polar o-phase (Pca21) HfO₂ (101) film with 8 layers of metal ions and vacuum on both sides, c as the polar axis, 1×2 slab, 1 O²⁻ removed from the negative side and placed on the positive side in each 73 Å² cell by PBEsol on r2SCAN+rVV10 geometries (remark: not checked against measurements; the bare film is only metastable) -> energy change ΔE on adding charges to the faces of the bare film, per pair (negative if exothermic) -1.719 eV
polar o-phase (Pca21) Hf₀.₅Zr₀.₅O₂ (011) film with 8 layers of metal ions and vacuum on both sides, polar along c, Hf and Zr ordered in alternate layers, positive face carrying 1 extra NH₂⁻ and negative face 1 extra H⁺ per 37 Å² by HSE06 on r2SCAN+rVV10 geometries (remark: not checked against measurements; the bare film is only metastable) -> energy of reaction of the pristine film with NH₃, per charge pair formed on its faces (negative if exothermic) -1.957 eV